Calculated properties

According to DFT-HSE06, Al5NiPt2Co2 in Amm2, orthorhombic (uniaxial strain ∥ [010]: +1.2%) has a net magnetization of 0.2 Bohr magnetons per atom.
At the DFT (LDA) level, GaTlCr4 in P4/nmm, tetragonal shows a net magnetization of 0.0 Bohr magnetons per atom.